Computed values

rev-vdW-DF2 predicts that subsurface H_i in Pd(111) (the most weakly bound atom of an adsorbed layer of 10.1 H atoms/nm² (6 per cell), with the others left on the surface, most stable site 2.15 to 4.3 Å deep) has a vibrational frequency of H in the fixed host (lowest of three modes) of 329 cm⁻¹, a vibrational frequency of H in the fixed host (middle of three modes) of 337 cm⁻¹ and a vibrational frequency of H in the fixed host (highest of three modes) of 341 cm⁻¹.